HSE06+D3(BJ) run on NbV2S6 [Cm] (remark: doubtful: the reference from which the result counts may be unsound) finished: energy of mixing ΔE_mix (reference states: NbS2 and VS2, both in space group R3m) = -7.975 meV per atom